DFT results

At the DFT (PBEsol) level, MgZn2WN4 (I-42m) (remark: without LO-TO splitting) shows a maximum zone-center phonon frequency (no LO-TO splitting) of 885 1/cm.
At the DFT (PBEsol) level, YRh4CuGa2 (P4/mmm) shows a density of states within about 0.4 eV of the Fermi energy of 0.513 states/eV per atom.
According to DFT (r2SCAN), substitutional W on the Ti site in Ti3AuH3 (Pm-3n) (substitution level 1/12) has a substitution energy of 1.77 eV.
According to DFT (r2SCAN), the (1 0 0) surface plane of Ag3AsS4 (silver tetrathioarsenate) (Pmn21) (3.9 Å thick layer) has an electron affinity (EA) of 3.84 eV.
At the HSE06+D3(BJ) level, a two-dimensional crystal of Ta2CrS5Se (Cm) (1-layer) (remark: doubtful: it includes the strain energy of another functional's geometry) shows an enthalpy of formation of -0.93 eV per atom.
At the r2SCAN+SOC level, substitutional W on the Ti site in TiVRu (I4mm) (substitution level 1/9) shows a density of states within about 0.4 eV of the Fermi energy of 0.490 states/eV per atom.
According to PET-OMat-S (machine-learned potential), V4NiRh3 (Amm2) has a mixing energy relative to VRh and VNi in the Cmmm structure of 6.522 meV/atom.
According to DFT (r2SCAN), the (110) surface of LaSc5Zn4 (P4/mmm) (9.4 Å film) has a density of states within about 0.2 eV of the Fermi energy of 1.125 states/eV per atom.
According to PET-OMat-S (machine-learned potential), TiV5Mn4 (P4/mmm) has an enthalpy of formation of -0.24 eV per atom.
At the LAK level, WNi2Si3 (Pmc21) shows a density of states within about 0.4 eV of the Fermi energy of 0.228 states/eV per atom.
At the DFT (r2SCAN) level, the (101) surface of BaPd4Ge4 (I4/m) (8.3 Å film) shows a ⟨dNN⟩ of 2.559 angstrom, a film thickness (nucleus to nucleus) of 6.917 angstrom and a shortest interatomic distance of 2.415 angstrom.
According to DFT (r2SCAN), Ba4MgZn3Ge4 (Imm2) has a theoretical density of 5.150 g/cm³, a ⟨dNN⟩ of 2.888 angstrom, an a of 4.498 angstrom, a lattice parameter b of 19.46 angstrom, a lattice parameter c of 7.812 angstrom and an average distance between Zn and its 3 nearest neighbours of 2.586 angstrom.
According to OFR2, the NbAu4(0 0 1) surface (I4/mmm) (10.2 Å thick layer) has a vacuum work function of 4.99 eV.
According to optPBE-vdW, CaCo2BP (I4mm) has a density of states within about 0.4 eV of the Fermi energy of 0.444 states/eV per atom.
According to DFT (PBEsol), NbFe4B2 (Cmmm) has an elastic-constant Debye temperature TD of 744.6 K.
According to HSEsol, the NiAlS2(1 1 0) surface (I-42d) (3.7 Å thick layer) (remark: doubtful: this k-mesh is coarse for a metal) has an electron affinity (EA) of 3.49 eV.